Simulation summary

Calculations on thermal ALD of Rh on Rh(111) from [RhCl(CO)2]2, then B2H6 (doses: 10 Pa for 2 s then 100 Pa for 10 s, with 5 s purges) with a mean-field microkinetic model on rev-vdW-DF2 (worse than guessing on published processes) (remark: this model missed its lab check; the model has no sink for the precursor's carbon, so any that stays limits growth; saturation is unsure, as dense layers rebuild the surface; self-limited growth, with solid RhB favoured) yield a net Rh atom uptake per ALD cycle at 100 °C of 0.26 atoms/nm².